We ran DFT (PBEsol) on In4AlBP6 (P3m1) and found that its calculated density is 4.258 g/cm3, its average nearest-neighbour interatomic distance is 2.368 Å, its lattice constant a is 3.945 Å, its lattice parameter c is 19.76 Å and its average distance from the P site to the atoms in its nearest-neighbour shell is 2.484 Å.
We ran PET-OMat-S (machine-learned potential) on titanium arsenide (Fm-3m) (biaxially strained by -4.5% in the (001) plane, cell otherwise fixed) (remark: without LO-TO splitting) and found that its top zone-centre optical mode is 337 cm-1.
We ran MACE-MPA-0 (machine-learned potential) on ordered In0.5Ga0.5Sb (P3m1) and found that its minimum optical phonon frequency ω_min at the Γ point (imaginary modes negative) is 25.31 cm-1.
We ran SevenNet-l3i5 (machine-learned potential) on ordered Si0.25Ge0.75O2 (Immm) and found that its volume per atom is 9.3 Å^3/atom.